First-principles data

Formula	System	Method	Remark	A_iso(¹⁷O) [MHz]	Smallest-magnitude principal value of the ¹⁷O hyperfine tensor [MHz]	Oxygen-17 principal hyperfine parameter A of intermediate magnitude [MHz]	Principal ¹⁷O hyperfine coupling constant of largest magnitude [MHz]
a-InGaZnO (In:Ga:Zn = 3:1:1)	O atom (neighbours In at 2.03 Å (which has 4 O), In at 2.08 Å (4 O), In at 2.16 Å (6 O); 3.47 Å from the defect) at an O vacancy (charge +1; the missing O was bonded to 3 In and 1 Ga; nearest metals Ga at 1.7 Å, In at 2.2 Å, In at 2.5 Å, In at 2.9 Å and In at 3.4 Å)	r2SCAN	not checked against measurements; a learned potential made the glass; this form is never the stable one in HSE06	-52.3	-40.3	-40.6	-76.2
a-InGaZnO (In:Ga:Zn = 1:2:1)	O atom (neighbours Ga at 1.92 Å (which has 4 O), Ga at 1.94 Å (4 O), In at 2.34 Å (5 O), In at 2.39 Å (6 O); 3.1 Å from the defect) at an O vacancy (charge +1; the missing O was bonded to 1 In, 1 Ga and 1 Zn; nearest metals Ga at 2.0 Å, Zn at 2.0 Å, In at 2.9 Å, Ga at 3.1 Å and Ga at 3.2 Å)	HSE06 on r2SCAN geometries	not checked against measurements; a learned potential made the glass; this form is never the stable one in HSE06	-27.6	-18.5	-18.8	-45.5
amorphous InZnO_x (In/Zn = 1/1)	O atom (neighbours Zn at 1.91 Å (which has 4 O), Zn at 2.06 Å (4 O), In at 2.10 Å (5 O), In at 2.27 Å (6 O); H at 2.20 Å; 2.2 Å from the defect) at interstitial H (charge 0; as H on metal; nearest metals Zn at 1.6 Å, Zn at 1.9 Å, In at 2.4 Å, Zn at 3.1 Å and Zn at 3.2 Å)	HSE06 on r2SCAN geometries	a learned potential made the glass; the structure isn't a minimum in HSE06; this form is never the stable one in HSE06	-26.0	0.2	0.5	-78.7
a-InGaZnO (In:Ga:Zn = 1:3:6)	O atom (neighbours Ga at 1.81 Å (which has 3 O), Ga at 1.86 Å (5 O), Zn at 2.00 Å (4 O); 3.15 Å from the defect) at an O vacancy (charge +1; the missing O was bonded to 2 Ga and 1 Zn; nearest metals Ga at 1.6 Å, Ga at 1.8 Å, Zn at 2.5 Å, Ga at 3.4 Å and Zn at 3.5 Å)	r2SCAN	not checked against measurements; a learned potential made the glass; this form is never the stable one in HSE06	-16.0	-3.2	-3.3	-41.4
am-InGaZnO4	O atom (neighbours Ga at 1.84 Å (which has 4 O), Zn at 1.95 Å (4 O), In at 2.12 Å (4 O); 3.2 Å from the defect) at an O vacancy (charge +1; the missing O was bonded to 1 In and 3 Zn; nearest metals Zn at 2.0 Å, In at 2.1 Å, Zn at 2.2 Å, Zn at 2.5 Å and Zn at 3.4 Å)	r2SCAN	not checked against measurements; a learned potential made the glass; it may ionize in a larger cell; this form is never the stable one in HSE06	-51.5	-41.9	-42.2	-70.5
amorphous In-Ga-Zn oxide (In:Ga:Zn = 1:4:1)	O atom (neighbours Ga at 1.88 Å (which has 4 O), Ga at 2.05 Å (5 O), In at 2.16 Å (4 O), Ga at 2.33 Å (6 O); 3.24 Å from the defect) at an O vacancy (charge +1; the missing O was bonded to 1 In, 1 Ga and 1 Zn; nearest metals In at 2.0 Å, Ga at 2.1 Å, Zn at 2.2 Å, Ga at 3.3 Å and Ga at 3.7 Å)	LAK on r2SCAN geometries	not checked against measurements; a learned potential made the glass; this form is never the stable one in HSE06	-73.0	-62.0	-62.0	-97.0
amorphous Ga-Zn oxide (Ga:Zn = 1:5)	O atom (neighbours Ga at 1.83 Å (which has 3 O), Zn at 1.99 Å (4 O), Zn at 2.06 Å (4 O), Zn at 2.11 Å (4 O); 3.25 Å from the defect) at an O vacancy (charge +1; the missing O was bonded to 1 Ga and 3 Zn; nearest metals Ga at 1.8 Å, Zn at 2.3 Å, Zn at 2.3 Å, Zn at 2.4 Å and Zn at 3.5 Å)	LAK on r2SCAN geometries	not checked against measurements; a learned potential made the glass; this form is never the stable one in HSE06	-29.6	-21.3	-21.4	-46.1
amorphous GaZnO_x (Ga/Zn = 5/1)	O atom (neighbours Ga at 1.83 Å (which has 3 O), Ga at 1.87 Å (4 O), Zn at 1.89 Å (4 O); 3.31 Å from the defect) at an O vacancy (charge +1; the missing O was bonded to 3 Ga and 1 Zn; nearest metals Ga at 1.6 Å, Zn at 2.2 Å, Ga at 2.5 Å, Ga at 2.5 Å and Ga at 3.2 Å)	HSE06 on r2SCAN geometries	not checked against measurements; a learned potential made the glass; this form is never the stable one in HSE06	-49.6	-38.3	-38.7	-71.9
amorphous In-Ga-Zn oxide (In:Ga:Zn = 2:1:3)	O atom (neighbours Zn at 1.91 Å (which has 4 O), Zn at 1.97 Å (4 O), Zn at 2.01 Å (4 O), Ga at 2.15 Å (5 O); 2.49 Å from the defect) at interstitial H (charge 0; as H on metal; nearest metals Zn at 1.7 Å, In at 2.0 Å, Zn at 2.8 Å, Zn at 2.9 Å and Zn at 3.0 Å)	LAK on r2SCAN geometries	a learned potential made the glass; the structure isn't a minimum in HSE06; this form is never the stable one in HSE06	-21.9	-6.0	-6.2	-53.4
am-Ga2O3	O atom (neighbours Ga at 1.82 Å (which has 3 O), Ga at 1.88 Å (4 O), Ga at 2.09 Å (6 O); 3.05 Å from the defect) at interstitial H (charge 0; as a hydroxyl; nearest metals Ga at 2.1 Å, Ga at 2.4 Å, Ga at 2.6 Å, Ga at 2.9 Å and Ga at 3.4 Å)	r2SCAN	not checked against measurements; a learned potential made the glass; this form is never the stable one in HSE06	-68.0	-52.0	-53.0	-100
amorphous InZnO_x (In/Zn = 2/1)	O atom (neighbours In at 2.10 Å (which has 6 O), In at 2.10 Å (6 O), Zn at 2.14 Å (5 O), In at 2.18 Å (4 O); 2.84 Å from the defect) at an O vacancy holding one H (charge 0; as H on metal; the missing O was bonded to 2 In and 1 Zn; nearest metals In at 2.0 Å, In at 2.0 Å, Zn at 3.0 Å, Zn at 3.3 Å and In at 3.7 Å)	r2SCAN	not checked against measurements; a learned potential made the glass; it may ionize in a larger cell; this form is never the stable one in HSE06	-74.0	-61.0	-61.0	-99.0
a-InGaZnO (In:Ga:Zn = 4:1:1)	O atom (neighbours Ga at 1.79 Å (which has 3 O), Zn at 1.90 Å (4 O), In at 2.08 Å (6 O); 3.0 Å from the defect) at an O vacancy (charge +1; the missing O was bonded to 1 In, 1 Ga and 2 Zn; nearest metals Ga at 1.8 Å, In at 2.3 Å, Zn at 2.3 Å, Zn at 2.5 Å and Zn at 3.4 Å)	r2SCAN	not checked against measurements; a learned potential made the glass; it may ionize in a larger cell; this form is never the stable one in HSE06	-51.3	-42.4	-42.9	-68.6